Calculations on the reaction O-SiH2(NEt2)* + O3 → O-SiH(NEt2)(OOOH)* (oxidant's insertion; following O-H* + SiH2(NEt2)2 → O-SiH2(NEt2)* + HNEt2; the grafted Si is bonded to one O of the surface) on α-cristobalite SiO2(101) surface with a single-silanol density of 4.9 nm⁻² (1.63 nm² surface cell) with ωB97M-V//r2SCAN+rVV10 (remark: not checked against measurements; a lower path may exist; one determinant describes ozone poorly) yield an activation barrier (from the adsorbed state) of 0.39 eV, a transition-state energy (relative to the separated reactants) of 0.37 eV and a reverse barrier of 4.30 eV. Calculations on a strontium-on-hafnium substitution paired with a sulfur-on-oxygen substitution in m-HfO2 (charge +1, spin 1/2, on the O site with 3 Hf at a mean 2.08 Å, about C1 symmetry, nucleus: S with 2 O at 1.66 to 2.03 Å, 3 Hf at 2.49 to 3.31 Å and 1 Sr at 2.74 Å, part of the defect and with the most spin) with HSE06 hybrid DFT (remark: this charge is never the stable one) yield a quadrupole coupling eQVzz/h of ³³S of -49.1 MHz, a field-gradient asymmetry η of 0.89, a net spin on the atom (in its Voronoi cell) of 0.485 electrons, a net s spin on the atom (in its PAW sphere) of 0.045 electrons, a net p spin on the atom (in its PAW sphere) of 0.294 electrons and a net d spin on the atom (in its PAW sphere) of 0.012 electrons.